With PBE+D3(BJ), we obtain for Mg2SbBr [R3m] a ΔHf of -0.56 eV/atom.

With MACE-MPA-0 (machine-learned potential), we obtain for Sn2Ge5Si5 [Pm] a ΔHf of 0.08 eV/atom.